HISS run on V_O + F near the interface of a-HfO₂ on a-InGaZnO₄, 5.7 Å into the amorphous HfO2 from interface 1 (remark: one site in one model; a lower structure may be missing; not checked against measurements) finished: binding energy (positive if bound) relative to a free F atom (Fermi level at the VBM of amorphous InGaZnO4) = 1.72 eV, binding energy (positive if bound) relative to a free F atom (Fermi level at mid-gap of amorphous InGaZnO4) = 3.50 eV, binding energy (positive if bound) relative to a free F atom (Fermi level at the CBM of amorphous InGaZnO4) = 5.27 eV
DFT (r2SCAN) run on an O vacancy with added F near the interface of amorphous Al2O3 on amorphous InGaZnO4, 5.1 Å into the amorphous Al2O3 from interface 1 (remark: one site in one model; not checked against measurements) finished: binding energy (positive if bound) relative to a free F atom (charge +1 before and after) = 7.37 eV